{"formula": "NaB(OH)4", "sg": "P21/c", "xc": "r2SCAN+rVV10", "remark": "without LO-TO splitting", "top optical phonon [cm-1]": 3783}
{"formula": "PrAlH6", "sg": "R-3m", "xc": "DFT-r2SCAN", "remark": "has imaginary modes; without LO-TO splitting", "top optical phonon [cm-1]": 1713}
{"formula": "trirutile LiFe2F6", "sg": "P42nm", "xc": "r2SCAN+U", "remark": "without LO-TO splitting", "top optical phonon [cm-1]": 563}
{"formula": "GaHf3N2", "sg": "P63/mmc", "xc": "DFT-r2SCAN", "remark": "without LO-TO splitting", "top optical phonon [cm-1]": 525}
{"formula": "CaCo3(P2O7)2", "sg": "P21/c", "xc": "r2SCAN+U", "remark": "without LO-TO splitting", "top optical phonon [cm-1]": 1211}
{"formula": "YNi2B2C", "sg": "I4/mmm", "xc": "DFT-r2SCAN", "remark": "without LO-TO splitting", "top optical phonon [cm-1]": 1266}
{"formula": "LaSe2", "sg": "P21/c", "xc": "r2SCAN+rVV10", "remark": "without LO-TO splitting", "top optical phonon [cm-1]": 206}
{"formula": "BaMnIrO6", "sg": "P312", "xc": "r2SCAN+U", "remark": "without LO-TO splitting", "top optical phonon [cm-1]": 715}